SevenNet-l3i5 (machine-learned potential) gives Sr$_{2}$Zn$_{2}$OSe$_{2}$F$_{2}$ in I4/mmm an elastic stiffness constant C$_{44}$ of 22.71 GPa, a Poisson's ratio (Voigt–Reuss–Hill average) of 0.327, a longitudinal sound velocity v$_{l}$ (polycrystalline) of 4.329 km s⁻¹, an aggregate shear-wave velocity V$_{S}$ of 2.196 km s⁻¹ and a Debye temperature derived from elastic moduli of 278.9 K.